{"formula": "rhombohedral MoW7", "sg": "#166", "xc": "r2SCAN", "E_ads of H2O (r2SCAN) [eV]": -0.67, "E_ads of NH3 (r2SCAN) [eV]": -1.09, "H2O adsorption energy minus NH3 adsorption energy with the r2SCAN meta-GGA functional [eV]": 0.422}